Simulation summary

Formula; Symmetry; System; measured; Method; Work function [eV]
RuIr; -; (110)-oriented slab, about 8 Å thick ({100} on the underlying cubic axes); -; PBEsol; 5.4
ZrNbN2(11-20) surface; P-6m2; 9.1 Å film; -; PBEsol; 3.9
FeSi-type MnSi(001) surface; -; 4.5 Å film; -; PBEsol; 4.5
NiAs2(311) surface; Fm-3m; 8.8 Å film; -; PBE; 4.5
TiVSi4(010) surface; P2/c; 16.9 Å film; -; rev-vdW-DF2; 4.2
WC-type TaN(11-20) surface; -; 5.9 Å film; TaN (phase not stated): work function = 4.3 eV (film, approximate, gate metal); PBE; 4.4
W4BO(100) surface; I-4m2; 8.7 Å film; -; RPBE; 4.2
Be3Cu; C2/m; (001) surface, 19.3 Å film; -; LDA; 4.6
Ti3AlN4(11-20) surface; P3m1; 6.4 Å film; -; PBEsol; 3.4
CoAg; P-6m2; (11-20) surface, 9.2 Å film; -; LDA; 4.7
TiNiGeSi(100) surface; Pmn21; 3.8 Å film; -; r2SCAN; 4.6
hexagonal close-packed Ru(11-20) surface; -; 9.5 Å film; Ru (hcp, P63/mmc): work function = 4.52 eV (photoelectric); PBE; 4.5
MnP-type PdSi(010) surface; -; 6.9 Å film; -; LDA; 4.8
SrCu2Sb2; P4/nmm; (100) surface, 9.2 Å film; -; vdW-DF; 4.0
PtNiZn2; -; (110)-oriented slab, about 9 Å thick ({101} on the underlying tetragonal axes); -; PBEsol; 5.0
HfZrTiN3(010) surface; Imm2; 9.0 Å film; -; PBE; 2.4